compound & symmetry & system & functional & result \\
\hline
GdHBr2 & P63/mmc, #194 & - & LDA+U & magnetization M 1.75 μB per atom \\
ordered Mg0.5Cd0.5S0.5Se0.5 & P3m1, #156 & under biaxial strain of +3% in the (0001) plane, other dimensions fixed & GW (G0W0 from r2SCAN) & calculated direct band gap 2.460 eV \\